| Compound | Symmetry | Case | Method | Largest screened d-shell local moment in the paramagnetic phase [μ_B] | max. instantaneous d moment [μ_B] | Mass enhancement m*/m |
|---|---|---|---|---|---|---|
| MoZr<sub>4</sub>N<sub>4</sub> | I4/m, tetragonal | +0.75% (001) biaxial strain | PBEsol+DMFT | 0.168 | 1.732 | 1.085 |